Computed values

NbFe₆Al₅ (Immm); r2SCAN meta-GGA; product of resistivity and electron mean free path along the least favourable axis 73.8 ×10⁻¹⁶ Ω m²
NaRhBi (P4/nmm); r2SCAN meta-GGA; product of resistivity and electron mean free path along the least favourable axis 19.6 ×10⁻¹⁶ Ω m²
AgAu2Zn6 (C2/m); r2SCAN meta-GGA; product of resistivity and electron mean free path along the least favourable axis 11.4 ×10⁻¹⁶ Ω m²
KBr₂Cl₆ (C2/c); r²SCAN+rVV10; product of resistivity and electron mean free path along the least favourable axis 132 ×10⁻¹⁶ Ω m²; current spin polarisation P -99 %
Cu₃Ag (P2₁/m); r2SCAN meta-GGA; product of resistivity and electron mean free path along the least favourable axis 8.35 ×10⁻¹⁶ Ω m²
CaAuZn2Ga (Imm2); r2SCAN meta-GGA; product of resistivity and electron mean free path along the least favourable axis 13.7 ×10⁻¹⁶ Ω m²
Y₂Pd₁₅Ag₂ (R-3m); r2SCAN meta-GGA; product of resistivity and electron mean free path along the least favourable axis 13.7 ×10⁻¹⁶ Ω m²
La₂NSe (R3m); r2SCAN meta-GGA; product of resistivity and electron mean free path along the least favourable axis 94.1 ×10⁻¹⁶ Ω m²; current spin polarisation P -3 %
Co₂Si₃ (P-4c2); r2SCAN meta-GGA; product of resistivity and electron mean free path along the least favourable axis 24.2 ×10⁻¹⁶ Ω m²; current spin polarisation P 52 %
Pr₂Sc₃Si₄ (Pnma); r2SCAN meta-GGA; product of resistivity and electron mean free path along the least favourable axis 44.3 ×10⁻¹⁶ Ω m²
LaTiPO (P4/nmm); r2SCAN meta-GGA; product of resistivity and electron mean free path along the least favourable axis 687 ×10⁻¹⁶ Ω m²
CaPt₅Ga₂ (Immm); r2SCAN meta-GGA; product of resistivity and electron mean free path along the least favourable axis 26.2 ×10⁻¹⁶ Ω m²